DFT results

Calculations on the (010) surface of Cd2Zn3S5 (Cm) (5.8 Å film) with GGA-PBEsol yield a theoretical bandgap of 2.10 eV.